Calculated properties

Ag$_{2}$ZnF$_{5}$ in Cmcm | DFT (LDA) | heat of formation -1.6 eV per atom
CsKAgSb in Ama2 | MS-B86bl (remark: doubtful: it includes the strain energy of another functional's geometry) | heat of formation -0.4 eV per atom
Sr2AuN in #11 | DFT (r2SCAN) | heat of formation -0.8 eV per atom
Sc$_{5}$CuS$_{8}$ in F-43m | DFT (PBEsol) | heat of formation -1.8 eV per atom
Y$_{3}$RhAg$_{2}$Ga$_{3}$ in P-62m | DFT (r2SCAN) | heat of formation -0.6 eV per atom
V4W in R-3m | hybrid DFT (HSE06) (remark: doubtful: it includes the strain energy of another functional's geometry) | heat of formation 0.0 eV per atom
Sr$_{3}$In$_{2}$As$_{4}$ in C2/m | SevenNet-l3i5 (machine-learned potential) | heat of formation -0.8 eV per atom
Hf2Ti2CrN4 in Cm | hybrid DFT (HSE06) (remark: doubtful: it includes the strain energy of another functional's geometry) | heat of formation -1.4 eV per atom
AgCuIn2TeS3 in Cm | DFT (r2SCAN) | heat of formation -0.5 eV per atom
CrRu$_{3}$ in P6$_{3}$/mmc | hybrid DFT (HSE06) | heat of formation 0.3 eV per atom
CsMoO$_{3}$ in P2$_{1}$/m | DFT (r2SCAN) | heat of formation -2.2 eV per atom
InGa$_{2}$NAs$_{2}$ in Imm2 | DFT (r2SCAN) | heat of formation -0.2 eV per atom
ScSbSeTe$_{2}$ in C2/m | PET-OMAD-S (machine-learned potential) (remark: doubtful: it includes the strain energy of another functional's geometry) | heat of formation -0.8 eV per atom
KTi3O6 in #11 | DFT (PBEsol) | heat of formation -2.9 eV per atom
LaRuIn in P-62m | DFT (PBEsol) | heat of formation -0.3 eV per atom
MnZnCr$_{3}$AlSe$_{8}$ in R3m | MACE-MPA-0 (machine-learned potential) | heat of formation -0.6 eV per atom
RuNi$_{2}$Al$_{3}$ in P4/mmm | hybrid DFT (HSE06) (remark: doubtful: it includes the strain energy of another functional's geometry) | heat of formation -0.8 eV per atom
VTaNbC$_{3}$ in I4mm | vdW-DF2 (remark: doubtful: it includes the strain energy of another functional's geometry) | heat of formation -0.5 eV per atom
AlIn$_{3}$P$_{4}$ in Cmce | DFT (r2SCAN) | heat of formation -0.1 eV per atom
Y5ScAs3Te3 in Cm | hybrid DFT (HSE06) | heat of formation -1.7 eV per atom
CdSnO3 in R3c | DFT (r2SCAN) | heat of formation -1.6 eV per atom
Ti$_{2}$Te$_{3}$ in C2/m | hybrid DFT (HSE06) (remark: doubtful: it includes the strain energy of another functional's geometry) | heat of formation -0.8 eV per atom
As4SeS3Br4 in Cm | rVV10 | heat of formation -0.5 eV per atom
BaMgIn$_{3}$Ga in P3m1 | hybrid DFT (HSE06) (remark: doubtful: it includes the strain energy of another functional's geometry) | heat of formation -0.3 eV per atom
Sc2NbZn in P4/mmm | N12 | heat of formation 0.0 eV per atom
Mn$_{8}$In in I4/mmm | vdW-DF-cx (remark: doubtful: it includes the strain energy of another functional's geometry) | heat of formation 0.1 eV per atom
Ba2VS4 in I4/mmm | hybrid DFT (HSE06) (remark: doubtful: it includes the strain energy of another functional's geometry) | heat of formation -1.7 eV per atom
Mg$_{3}$CdTe$_{4}$ in Pm-3m | DFT (r2SCAN) | heat of formation -0.8 eV per atom
BaPd$_{3}$Ga$_{4}$ in P4/mmm | BLYP | heat of formation -0.6 eV per atom
Ca$_{2}$RuCuO$_{6}$ in R3 | SevenNet-l3i5 (machine-learned potential) | heat of formation -1.6 eV per atom
scandium sesquitelluride in Fddd | mBEEF (remark: doubtful: it includes the strain energy of another functional's geometry) | heat of formation -1.4 eV per atom
Ta$_{4}$NbW$_{5}$ in P4/mmm | SG4 (remark: doubtful: it includes the strain energy of another functional's geometry) | heat of formation -0.1 eV per atom